Compound  Symmetry  System  Functional  Remark  (100) out-of-plane strain [%]
Ti4NiP  No. 124  (100) biaxial strain, ε = +0.75%  PBEsol  doubtful  -0.819
LaYNb2O8  No. 3  (100) biaxial strain, ε = +0.75%  r2SCAN  -  -0.572
NbO2  No. 12  (100) biaxial strain, ε = +2.4%  r2SCAN  -  -2.412
L10 NiCu  -  (100) biaxial strain, ε = +1.5%  PBE  doubtful  -1.170
BaSrTi2O6  Pm  +2.4% biaxial strain in the (100) plane  PBEsol  -  -1.929
GeSiN2O  No. 4  (100) biaxial strain, ε = +1%  PBE  -  -0.569
CuCrTiS4  No. 74  (100) biaxial strain, ε = +1%  r2SCAN  doubtful: two programs disagree under PBEsol  -0.782
Ti2GaAl  Cmmm  -1.5% biaxial strain in the (100) plane  PBEsol  -  1.208
orthorhombic SiSe2  Ibam  -1.5% biaxial strain in the (100) plane  r²SCAN+D3(BJ)  -  0.817
Ni2B  I4/mcm  -2% biaxial strain in the (100) plane  PBE  doubtful  2.010
epsilon-Bi2O3  -  (100) biaxial strain, ε = +1%  PBEsol  -  -1.131
CoCu3Al3  Imm2  +2.25% biaxial strain in the (100) plane  PBEsol  doubtful  -2.044
Pb2SbVO6  Amm2  +2.25% biaxial strain in the (100) plane  PBE  -  -0.873
ordered Ta0.5Nb0.5VO5  No. 6  (100) biaxial strain, ε = -1.2%  r2SCAN  -  1.262
SrCu2B2O6  I4/mcm  +3% biaxial strain in the (100) plane  PBE  not the ground state; doubtful  -1.425
Nb3AsP2  C2  +2.4% biaxial strain in the (100) plane  r2SCAN  -  -1.437
ordered Sc0.5Al0.5N  No. 33  (100) biaxial strain, ε = -0.75%  PBEsol  -  0.916
BaCuPbO4  No. 107  (100) biaxial strain, ε = +0.75%  PBEsol  doubtful  -0.510